Simulation summary

Compound  Symmetry  Case  Method  Remark  Result
tetragonal ordered Sr2Sb0.5As0.5  P4/mmm  Y_{Sr} center, 1 in 16  r2SCAN-L  doubtful: it includes the strain energy of another functional's geometry  substitution energy E_sub 0.76 eV
Mg-Ni-In compound MgNi2In  -  (10-10)-oriented slab, about 11 Å thick (on the ordered crystal's own axes), with Tl for the outermost In  r2SCAN  -  vacuum work function 4.46 eV
monoclinic SnWMoS6 (tin tungsten molybdenum sulfide)  Cm  two-dimensional crystal, 2 layers  LDA  -  ionization potential (IP) 5.64 eV
A15 Mo3Pt  -  -  PBEsol  -  near-Fermi-level density of states (DOS, window half-width ≈ 0.4 eV) 0.953 states/eV per atom; modulus of rigidity (Hill average) 96.29 GPa; E_VRH 260.2 GPa; single-crystal elastic constant C11 532.5 GPa; single-crystal elastic constant C12 171.4 GPa; single-crystal elastic constant C44 61.45 GPa